Computed values

reaction Ni(CH2CHCH2)(Cp)* → Ni(CH2CHCH2)* + (Cp)* on Al/Ni-terminated NiAl(110) precovered with 12.8 Al per nm², surface cell area 0.94 nm²
functional: rev-vdW-DF2
remark: DFT didn't follow the whole path
Ni-C distance in the transition state (breaking bond): 2.06 Å
magnitude of the transition state's imaginary frequency (rigid slab): 70 cm-1
net Bader charge on the adsorbate in the transition state: -0.64 e
zero-point correction to the forward barrier: -0.07 eV